Calculated properties

P41212 Ti5Si4(001) on P4/ncc Sr3SiO5(101); r2SCAN+rVV10 with HSE06 band edges (remark: this method failed a lab check: a barrier's change between two metals on one substrate); electron Schottky barrier 1.92 eV; hole Schottky barrier 3.69 eV
cubic CdTe(100) covered by cubic Xe(100); r2SCAN+rVV10 with HSE06 band edges; band offset VBM(film) − VBM(substrate) -2.78 eV; band offset CBM(film) − CBM(substrate) 2.90 eV
cubic KMgF3(100)/cubic HfPdSn(100); r2SCAN+rVV10; interface separation energy 0.584 J/m²; minimum distance across the interface d_min 2.12 Å; interface dipole Δ -1.40 eV
Ta3GeC2 [P63/mmc, no. 194]; r2SCAN; G-modulus 114 GPa; Young's modulus of elasticity 297 GPa
TaRe3B2 [Fmm2, no. 42]; r2SCAN; density 17.62 g/cm3; energy of cohesion 7.52 eV/atom; DOS(E_F) 0.589 per eV per atom
hexagonal Ti2AlC(0001)/cubic C(110), fit 4; r2SCAN+rVV10; minimum distance across the interface d_min 1.99 Å
amorphous Sr2Ta2O7 on GaN; dielectric-dependent PBE0 (remark: a learned potential made the glass); calculated E_g,ins 6.27 eV
Ge(111) covered by Ba; r2SCAN with HSE06 band edges; electron Schottky barrier 0.739 eV; hole Schottky barrier -0.0868 eV